First-principles data

We ran r2SCAN on La6Rh3Pd in P21/m and found that its formation energy per atom is -0.68 eV/atom.
We ran r2SCAN on VMnGaC in P-3m1 and found that its formation energy per atom is -0.38 eV/atom.